Task: estimate the PBEsol result for the (101̄1) surface of Sc₂O₃ (R3̄c) (4.4 Å thick).
Answer: ionization energy 5.0 eV

Task: estimate the LDA result for a sheet of MnFeCl₄ (C2/m) (2-layer stack).
Answer: density of electronic states g(E) within roughly 0.2 eV on either side of the Fermi level 0.759 states/eV per atom, DOS spin polarization near EF -97.91 % and largest local magnetic moment (spin contribution) 4.484 Bohr magnetons

Q: What does PBE give for the (101̄1) surface of BaGe₃ (P6₃/mmc) (11.5 Å thick)?
A: The density of electronic states g(E) within roughly 0.2 eV on either side of the Fermi level is 0.240 states/eV per atom.

Q: What does PBE+D3(BJ) give for a neutral molybdenum-site vacancy (next to 3 Se and 3 Te) in WMoSe₃Te (P3m1) (supercell size: 36 atoms) (remark: doubtful)?
A: The net spin magnetization integrated over the cell is 0.259 Bohr magnetons and the largest local magnetic moment (spin contribution) is 0.033 Bohr magnetons.